crystal  functional  W_sep [J/m²]  minimum distance across the interface d_min [Å]  interfacial dipole [eV]
ZnO(101̄0) [P6₃mc] on YCrO₃(110) [Pnma]  r²SCAN+rVV10  1.85  1.93  0.353